Computed values

crystal, theory, remark, result
Ba3Ni/a-HfO2, DFT-r2SCAN, a learned potential made the glass; this method failed a lab check: effective work function on HfO₂, "Φm,eff 3.25 eV"
Hf3Pt/a-SiO2, DFT-r2SCAN, a learned potential made the glass, "Φm,eff 3.70 eV; vacuum WF of the gate electrode with the dielectric removed 3.53 eV; unrelaxed work of adhesion 2.97 J/m^2"
ReSi/a-ZrO2, DFT-r2SCAN, a learned potential made the glass; this method failed a lab check: effective work function on HfO₂, "Φm,eff 4.04 eV"
IrNi on amorphous Al2O3, DFT-r2SCAN, a learned potential made the glass; this method failed a lab check: effective work function on HfO₂, "Φm,eff 4.56 eV"
Sb3Ru/a-ZrO2, DFT-r2SCAN, a learned potential made the glass; this method failed a lab check: effective work function on HfO₂, "Φm,eff 4.61 eV"
Al/a-HfSiO4, DFT-r2SCAN, a learned potential made the glass; this method failed a lab check: effective work function on HfO₂, "Φm,eff 3.91 eV"
CoNb/a-HfSiO4, DFT-r2SCAN, a learned potential made the glass; this method failed a lab check: effective work function on HfO₂, "Φm,eff 4.04 eV"
IrMg/a-ZrO2, DFT-r2SCAN, a learned potential made the glass; this method failed a lab check: effective work function on HfO₂, "Φm,eff 3.65 eV"
Ir3Pt on amorphous SiO2, DFT-r2SCAN, a learned potential made the glass, "Φm,eff 5.13 eV; vacuum WF of the gate electrode with the dielectric removed 5.26 eV; unrelaxed work of adhesion 0.632 J/m^2"
Zr3Cu on amorphous ZrO2, DFT-r2SCAN, a learned potential made the glass; this method failed a lab check: effective work function on HfO₂, "Φm,eff 3.74 eV"
Au/a-SiO2, DFT-r2SCAN, a learned potential made the glass, "Φm,eff 4.90 eV; vacuum WF of the gate electrode with the dielectric removed 5.15 eV; unrelaxed work of adhesion 0.06 J/m^2"
CoSn/a-HfO2, DFT-r2SCAN, a learned potential made the glass; this method failed a lab check: effective work function on HfO₂, "Φm,eff 4.40 eV"
Ca/a-ZrO2, DFT-r2SCAN, a learned potential made the glass; this method failed a lab check: effective work function on HfO₂, "Φm,eff 3.55 eV"
Ir3Zr/a-HfO2, DFT-r2SCAN, a learned potential made the glass; this method failed a lab check: effective work function on HfO₂, "Φm,eff 4.38 eV"
MoTi on amorphous HfO2, DFT-r2SCAN, a learned potential made the glass; this method failed a lab check: effective work function on HfO₂, "Φm,eff 3.69 eV"
NbZr/a-HfSiO4, DFT-r2SCAN, a learned potential made the glass; this method failed a lab check: effective work function on HfO₂, "Φm,eff 3.92 eV"
Mo3Ga on amorphous HfO2, DFT-r2SCAN, a learned potential made the glass; this method failed a lab check: effective work function on HfO₂, "Φm,eff 3.99 eV"
Al3W/a-HfO2, DFT-r2SCAN, a learned potential made the glass; this method failed a lab check: effective work function on HfO₂, "Φm,eff 3.45 eV"
Sc3Mg/a-ZrO2, DFT-r2SCAN, a learned potential made the glass; this method failed a lab check: effective work function on HfO₂, "Φm,eff 3.54 eV"
BiMn on amorphous SiO2, DFT-r2SCAN, a learned potential made the glass, "Φm,eff 3.92 eV; vacuum WF of the gate electrode with the dielectric removed 3.97 eV; unrelaxed work of adhesion 0.036 J/m^2"
Be3Ru on amorphous HfO2, DFT-r2SCAN, a learned potential made the glass; this method failed a lab check: effective work function on HfO₂, "Φm,eff 3.60 eV"
Zr3Hf/a-ZrO2, DFT-r2SCAN, a learned potential made the glass; this method failed a lab check: effective work function on HfO₂, "Φm,eff 3.71 eV"
Zn3Rh/a-ZrO2, DFT-r2SCAN, a learned potential made the glass; this method failed a lab check: effective work function on HfO₂, "Φm,eff 3.94 eV"
AgHf/a-ZrO2, DFT-r2SCAN, a learned potential made the glass; this method failed a lab check: effective work function on HfO₂, "Φm,eff 3.70 eV"
CoNb/a-SiO2, DFT-r2SCAN, a learned potential made the glass, "Φm,eff 3.87 eV; vacuum WF of the gate electrode with the dielectric removed 3.86 eV; unrelaxed work of adhesion 1.73 J/m^2"
Be/a-ZrO2, DFT-r2SCAN, a learned potential made the glass; this method failed a lab check: effective work function on HfO₂, "Φm,eff 3.71 eV"
Co3Be on amorphous ZrO2, DFT-r2SCAN, a learned potential made the glass; this method failed a lab check: effective work function on HfO₂, "Φm,eff 4.19 eV"
Rh3Cr/a-ZrO2, DFT-r2SCAN, a learned potential made the glass; this method failed a lab check: effective work function on HfO₂, "Φm,eff 4.54 eV"
NiSb/a-ZrO2, DFT-r2SCAN, a learned potential made the glass; this method failed a lab check: effective work function on HfO₂, "Φm,eff 4.71 eV"
LaW on amorphous SiO2, DFT-r2SCAN, a learned potential made the glass, "Φm,eff 3.19 eV; vacuum WF of the gate electrode with the dielectric removed 2.64 eV; unrelaxed work of adhesion 2.23 J/m^2"
Ir3Hf/a-SiO2, DFT-r2SCAN, a learned potential made the glass, "Φm,eff 4.32 eV; vacuum WF of the gate electrode with the dielectric removed 4.04 eV; unrelaxed work of adhesion 1.65 J/m^2"
TiSi3/a-Al2O3, DFT-r2SCAN, a learned potential made the glass; this method failed a lab check: effective work function on HfO₂, "Φm,eff 4.16 eV"